Computed values

SrMg$_{6}$Si$_{2}$ [#123] | r2SCAN meta-GGA | compression modulus: 48 GPa
AlTi$_{7}$N$_{8}$ [#225] | r2SCAN meta-GGA | compression modulus: 293 GPa
AgGePS [#29] | r2SCAN meta-GGA | compression modulus: 65 GPa
KSn$_{3}$As$_{3}$ [#62] | r2SCAN+rVV10 | compression modulus: 23 GPa
Tm2Co3Si5 [C2/c] | r2SCAN meta-GGA | compression modulus: 155 GPa
Ba$_{2}$CaO$_{3}$ [#164] | r2SCAN meta-GGA | compression modulus: 84 GPa
Sc$_{8}$CN$_{3}$ [#166] | r2SCAN meta-GGA | compression modulus: 102 GPa
Sr$_{7}$Nb$_{6}$O$_{21}$ [#148] | DFT (PBEsol) | compression modulus: 141 GPa
Cu$_{3}$Au$_{4}$In [#139] | r2SCAN meta-GGA | compression modulus: 141 GPa
ZrAl$_{2}$Ge [#139] | r2SCAN meta-GGA | compression modulus: 114 GPa
ordered MgSn$_{0.5}$Si$_{0.5}$P$_{2}$ [#82] | r2SCAN meta-GGA | compression modulus: 70 GPa
CaZn$_{2}$F$_{6}$ [#162] | r2SCAN meta-GGA | compression modulus: 84 GPa
orthorhombic LaInO$_{3}$ [#62] | r2SCAN meta-GGA | compression modulus: 159 GPa
Na2Ca3Al2F14 [I213] | r2SCAN+rVV10 | compression modulus: 65 GPa
AgPS [#62] | r2SCAN meta-GGA | compression modulus: 60 GPa
RhInSb [F-43m] | r2SCAN meta-GGA | compression modulus: 113 GPa
skutterudite-type NiSb$_{3}$ | r2SCAN meta-GGA | compression modulus: 79 GPa
UHfZr$_{2}$C$_{4}$ [#160] | r2SCAN meta-GGA | compression modulus: 212 GPa
orthorhombic Ba₃US₇ (barium uranium sulfide) [Imm2] | r2SCAN meta-GGA | compression modulus: 47 GPa
ordered HgSe$_{0.5}$S$_{0.5}$ [#160] | r2SCAN+rVV10 | compression modulus: 57 GPa
Mg$_{2}$Sn$_{3}$O$_{8}$ [#186] | r2SCAN+rVV10 | compression modulus: 135 GPa
Na3Ag3W2O6F6 [R-3] | r2SCAN+rVV10 | compression modulus: 62 GPa
NaCeS$_{2}$ [#166] | r2SCAN meta-GGA | compression modulus: 42 GPa
Sr$_{4}$Ga$_{3}$Si [#25] | r2SCAN meta-GGA | compression modulus: 35 GPa
YHf3N [Pm-3m] | r2SCAN meta-GGA | compression modulus: 123 GPa
Cs8Cu16ZrV7Se32 [P1] | r2SCAN+rVV10 | compression modulus: 23 GPa
Ni2V4O9 [Cc] | r2SCAN+rVV10 | compression modulus: 226 GPa
HfNbAlC [#164] | r2SCAN meta-GGA | compression modulus: 162 GPa
ThCo$_{2}$Sn$_{2}$ [#129] | r2SCAN meta-GGA | compression modulus: 103 GPa
Ga$_{2}$AlAsSe$_{3}$ [#8] | r2SCAN+rVV10 | compression modulus: 50 GPa
NbW [Cmmm] | r2SCAN+rVV10 | compression modulus: 249 GPa
Pd4Se [P-421c] | r2SCAN+rVV10 | compression modulus: 160 GPa